Simulation summary

Ca_Ga in ZnInGaO₄ (space group R3m, no. 160) (modeled as ordered, q = -1 defects at 1E20/cm³, no phonon scattering by electrons or holes) was studied in HSE06 (partly with r2SCAN force constants) + T-matrix and Boltzmann transport (remark: the same calculation in r2SCAN missed its lab check on dopants that give free carriers; the real, disordered material conducts heat much less well), where its mean rate of pure mass-difference scattering of phonons by defects at 0.5 THz equals 0.00095 ns⁻¹, its mean rate of pure mass-difference scattering of phonons by defects at 1 THz equals 0.015 ns⁻¹, its mean rate of pure mass-difference scattering of phonons by defects at 1.5 THz equals 0.074 ns⁻¹, its mean rate of pure mass-difference scattering of phonons by defects at 2 THz equals 0.21 ns⁻¹, its mean rate of pure mass-difference scattering of phonons by defects at 3 THz equals 0.33 ns⁻¹ and its mean rate of pure mass-difference scattering of phonons by defects at 4 THz equals 1.8 ns⁻¹.
Rh_C in C (space group Fd3̄m, no. 227) was studied in DD-RSH-CAM, where its emission bandwidth at 300 K for hole capture by a center of charge 0 equals 0.43 eV.
Within optB88-vdW//r2SCAN+rVV10, the reaction Ge-H* + GeCl4 → Ge-Cl* + GeHCl3 on H/Ge(100)-(2×1) at one H per dimer atom (cell footprint 1.28 nm²) (remark: r2SCAN+rVV10 missed its lab check on barriers) is found to have an Ea from the adsorbed state of 0.94 eV and an ETS relative to the separated reactants of 0.48 eV.
YRuSi (space group Pnma) (r2SCAN structure, axes b < a < c) was studied in r2SCAN, where its G/A (ballistic) across (111) equals 0.496 ×10¹⁵ S/m².
lithium in place of an tantalum atom in amorphous TaN (averaged over the different sites) was studied in RPBE on r2SCAN geometries (remark: not checked against measurements; a learned potential made the glass; some hops end in hardly any well; sites were chosen for an easy hop of the host's atom), where its hopping barrier to a neighbouring vacant Ta site equals 0.17 eV.
Within r2SCAN, an O atom (bonded to 1 In, 1 Ga and 2 Zn; 2.48 Å from the defect) at an O vacancy (charge +2; the missing O was bonded to 1 Ga and 3 Zn; nearest metals Zn at 2.0 Å, Zn at 2.5 Å, Zn at 2.7 Å, Ga at 2.8 Å and Ga at 3.1 Å) in amorphous indium gallium zinc oxide with an atomic ratio of In:Ga:Zn = 1:3:6 (remark: not checked against measurements; a learned potential made the glass; includes a lasting rearrangement of the glass; without the cell's charged background, about 0.2 eV higher per unit of positive charge; with the core hole its sign may differ) is found to have an O 1s binding energy shift in the initial-state approximation, relative to the O mean in the pristine film of 0.34 eV and an initial-state contribution to the O 1s binding energy shift, referenced to the same atom with no defect present of -0.04 eV.
Substitutional Co solute on the Al site at a coherent (111) twin boundary in Al (space group Fm3̄m, no. 225) was studied in PBEsol on r2SCAN geometries (remark: not checked against measurements), where its segregation energy at the site closest to the fault plane (negative = bound) equals 0.038 eV and its minimum segregation energy among sites near the fault, negative if attractive equals -0.022 eV.
the CClBrI⁺ + I + 2e⁻ channel in electron ionization of gaseous CClBrI₂ was studied in r2SCAN-D4//ωB97X-D3(BJ), where its minimum energy thermochemically required for the reaction at 0 K equals 9.12 eV.
The reaction GaCl3 → GaCl2* + Cl* at a full inhibitor layer of (dimethylamino)trimethylsilane (bound by SiMe3(NMe2) → SiC5H14N* + ½ H2; 2.0 per nm²), less one molecule per cell, on Mo(110) (clean surface) (10 Pa gas pressure, 1.54 nm² cell) was studied in transition-state theory on optB88-vdW//r2SCAN+rVV10 (remark: not checked against measurements; an upper limit; other bonds change too; with estimated vibrations), where its common logarithm of the net per-site reaction rate in s⁻¹ at 150 °C, competition from other reactions ignored equals 4.3, its common logarithm of the net per-site reaction rate in s⁻¹ at 250 °C, competition from other reactions ignored equals 4.2 and its common logarithm of the net per-site reaction rate in s⁻¹ at 350 °C, competition from other reactions ignored equals 4.2.
Within r2SCAN ΔSCF on r2SCAN+rVV10 geometries, a surface O atom (bonded to 2 Zr, and to Hf of the adsorbate; 0.1 Å below the adsorbate-free surface's top heavy atom; one of 2 alike) beside the adsorbed product of the step HfCl3* → HfCl2* + Cl* (earlier: HfCl4 dissociates at its bond to Cl) on clean (1̄11)-oriented monoclinic ZrO₂ surface (surface coverage 0.75 nm⁻²) (remark: its lab check passed, but had no case like this; the product may have lower forms) is found to have an O 1s BE (vs. E_vac of the adsorbate-free surface, one-point calibration to experiment) of 535.35 eV, a XPS chemical shift of O 1s from the substrate component of 0.20 eV, an O 1s core-level shift excluding final-state screening, relative to the same line of the substrate of 0.14 eV and an O 1s core-level shift from the substrate line (final-state part only) of 0.06 eV.
the reaction Ru(acac)2(CO)2(g) + 5 H2(g) → Ru(s) + 6 CO(g) + 6 CH4(g) (acac: acetylacetonate) was studied in rev-vdW-DF2 (remark: this method missed its lab check, putting depositions too far uphill), where its reaction energy without zero-point or thermal corrections equals 2.10 eV, its ΔrG at 200 °C, pi = 1 bar for every gas equals -2.55 eV, its ΔrG at 300 °C, pi = 1 bar for every gas equals -3.54 eV and its ΔrG at 400 °C, pi = 1 bar for every gas equals -4.50 eV.
Within ωB97X-D3(BJ), the gas-phase ligand exchange Pt(MeCp)(CH3)3 + SiH3N(CH3)2 → Pt(N(CH3)2)(MeCp)(CH3)2 + SiH3CH3 is found to have a reaction entropy ΔSr (298 K, 1 bar) of -46.3 J/(mol K) and a ΔZPVE from reactants to products of -0.3 kJ mol⁻¹.
Within r2SCAN, an O atom (neighbours Ga at 1.84 Å (which has 3 O), In at 2.13 Å (6 O), In at 2.15 Å (6 O); 3.07 Å from the defect) at an O vacancy (charge 0; the missing O was bonded to 1 In, 1 Ga and 1 Zn; nearest metals Zn at 1.5 Å, Ga at 1.7 Å, In at 2.1 Å, Ga at 2.9 Å and Zn at 3.5 Å) in amorphous In-Ga-Zn oxide (In:Ga:Zn = 2:1:1) (remark: such values missed their lab check; a learned potential made the glass; the sign means little, as η is near 1) is found to have an electric quadrupole coupling constant C_Q of the O-17 nucleus of 3.63 MHz and a quadrupolar asymmetry of 0.97.
Within r2SCAN+rVV10, adsorbed H₂S on the hydroxylated (1̄11) surface of monoclinic HfO₂, with 2.3 terminal and 2.3 bridging OH groups per nm² (molecularly adsorbed at 0.76 per nm²) is found to have an adsorbate net charge from Bader analysis of 0.02 e and an adsorption-induced vacuum level shift of -0.05 eV.
Within r2SCAN+rVV10, the reaction GaH(g) + NH2* → NH(GaH2)* (insertion in a surface bond) at a surface Al atom on (0001) surface of AlN, hydrogen-terminated away from the reaction site (H-covered to 0.75 monolayer, next to an H-covered Al, 1.00 nm² periodic surface cell) (remark: not checked against measurements; a lower path may exist; the surface rearranged as it relaxed) is found to have an activation barrier from the adsorbed state of 2.90 eV, an ETS relative to separated reactants of 0.08 eV and a reverse reaction barrier of 2.37 eV.
Al_3 on clean W-terminated WC(0001) (most stable structure located, not reacted with the substrate) was studied in RPBE (remark: the same calculation in r2SCAN+rVV10 missed its lab check), where its island binding energy per atom with respect to well-separated adatoms (> 0 if bound) equals 0.78 eV, its detachment energy of one atom to an isolated adatom equals 1.49 eV, its E_form per atom (vs. bulk metal) equals -0.40 eV and its Eb = (E_slab + n E_atom − E_cluster/slab)/n equals 3.56 eV.
Within PBEsol, the Ti_n cluster (n = 2) on a 4H-SiC(0001) slab with all top Si atoms singly H-terminated (putative global minimum, including any reaction with the surface) (remark: the same calculation in r2SCAN+rVV10 missed its lab check; it reacts with the surface, and a lower structure may well be missing) is found to have an island binding energy per atom with respect to well-separated adatoms (> 0 if bound) of 1.60 eV, an E_form per atom (vs. bulk metal) of 1.76 eV and an Eb = (E_slab + n E_atom − E_cluster/slab)/n of 4.06 eV.
The reaction OH(surface) + 1/2 Cl2(g) → Cl(surface) + 1/2 O2(g) + 1/2 H2(g) on OH-terminated MgO(111) (initial bridging hydroxyl density 13.1 nm⁻²) with 13.1 OH/nm² exchanged for Cl (simulation cell with a 0.92 nm² cross-section parallel to the surface) was studied in r2SCAN+rVV10 (remark: not checked against measurements; a rebuilt layer, which a real surface needn't reach), where its avg. reaction energy, zero to current coverage equals 1.88 eV.
Within CCSD(T)//PBE0-D3(BJ), the gas-phase reaction GeF2(OH)2 → GeF(OH)2 + F is found to have a bond dissociation enthalpy at 298 K of 537.3 kJ mol⁻¹.
Within RPBE//r2SCAN+rVV10, the reaction Si* + F* + HI(g) → SiI* + HF(g) at a top Si atom (originally bonded to 3 O and 1 F) on α-cristobalite SiO₂(101) with 4.9 F atoms per nm² (simulation cell with a 1.63 nm² cross-section parallel to the surface) (remark: not checked against measurements) is found to have a reaction energy of ligand uptake of 0.76 eV.
Within PBE0-D3(BJ) on r2SCAN+rVV10 geometries, one He atom in phosphosilicate glass with one P to eight Si (modelled as Si32P4O74) (at one cell's bottleneck, in a ring of 9 Si, 1 P and 10 O atoms, centred 2.14 Å from the nearest atom of the undisturbed glass, closest contact He to O 2.33 Å) (remark: not checked against measurements; the glass is a bond-switching model) is found to have an overall permeation barrier along the optimal minimum-energy path (MEP) through the glass, referenced to the isolated gas species of 0.18 eV and a diffusion energy barrier ΔE_diff (top of the easiest pathway through the glass, with the lowest-energy site as zero) of 0.23 eV.
the aqueous cleavage of the Si-O bond of Si(OH)2-O in the ring Si(OH)2O(Si(OH)2O)3 (a cluster model of SiO2) by HF (3 further explicit waters, etchant at 1 mol/L, associative path) was studied in B3LYP-D4/C-PCM (remark: this method missed its lab check), where its ΔG at 25 °C from the lower to the upper of the two points defining the ωB97M-V barrier equals 45.1 kJ mol⁻¹.
V_Al[0] in Ti₂AlC (space group P6₃/mmc, no. 194) was studied in PBEsol on r2SCAN geometries (remark: not checked against measurements), where its formation energy with μ_Al = E_bulk(Al) equals 3.01 eV.
Within r2SCAN, a Ga atom (with a share of the trapped electrons; neighbours O at 1.84, 1.86 and 1.91 Å; nearest metal Ga at 2.59 Å; 1.44 Å from the defect) at an O vacancy (charge 0; the missing O was bonded to 2 Ga and 1 Zn; nearest metals Ga at 1.4 Å, Ga at 1.6 Å, Zn at 1.7 Å, Zn at 3.3 Å and Zn at 3.4 Å) in amorphous gallium zinc oxide with an atomic Ga:Zn ratio of 1:5 (remark: not checked against measurements; a learned potential made the glass; with the core hole its sign may differ) is found to have a Ga 1s binding energy shift in the initial-state approximation, relative to the Ga mean in the pristine film of 0.51 eV and an initial-state contribution to the Ga 1s binding energy shift, referenced to the same atom with no defect present of 0.51 eV.